Computed values

compound	space group	case	experiment	theory	result
NiPt3Ge2Si2	Pm, monoclinic	under biaxial strain of +3% in the (100) plane	-	r2SCAN	calculated band-gap energy 0.00 eV
BiBa2SbO6	Fm-3m, cubic	[111] axis strained uniaxially by +2%	-	SevenNet-0 (machine-learned potential)	strain energy per atom 2.334 meV per atom; uniaxial stress (+ tensile, − compressive) 2.272 GPa
GaAlN2 (gallium aluminum nitride)	Pmn2_1, orthorhombic	-	-	PBEsol	Voigt–Reuss–Hill shear modulus 113.5 GPa; E_VRH 285.4 GPa; Poisson's ratio (Hill) 0.257; hardness (Vickers, empirical estimate) 17.14 GPa; longitudinal sound velocity v_l (polycrystalline) 8.556 km s⁻¹
MnS (manganese sulfide)	R-3m, rhombohedral	under biaxial strain of -0.75% in the (0001) plane	-	PBE	magnetic moment per atom 0.00 Bohr magnetons per atom
TiO2 (titanium oxide)	P3_221, trigonal	-	TiO2 (phase not stated): bulk modulus 215 GPa	Buckingham (force field)	bulk elastic modulus 75 GPa
Cs2Mg2SbBi	P4mm, tetragonal	-	-	PBE	formation energy -0.53 eV/atom
CdMnTe2 (cadmium manganese telluride)	P-3m1, trigonal	-	-	PET-OMat-S (machine-learned potential)	volume 26.8 A^3/atom
NaK3Te2O8	P-3m1, trigonal	-	-	SevenNet-0+D3(BJ) (machine-learned potential)	volume 17.6 A^3/atom